GGA-PBEsol predicts that rock-salt CdS has an incompressibility of 84 GPa. As measured, CdS (P63mc) has a bulk modulus of 59 GPa. GW (G₀W₀@PBE) predicts that tetragonal PbTiO3 (space group P4mm) (+1.6% uniaxial strain along [001]) (remark: doubtful: the step to a band edge, which was taken from another method's bands, may not hold here) has a computed energy gap of 3.83 eV. GGA-PBEsol predicts that La2MnCoPb2 (space group P-4m2) has a density of states at the Fermi level of 0.959 states/eV per atom, a spin polarization near EF of -5.38 % and a largest local spin magnetic moment μ_spin of 3.472 μB. LDA predicts that ilmenite CdSnO3 (+1.5% axial strain in the [0001] direction) has an average strain perpendicular to the loading direction of -0.370 %.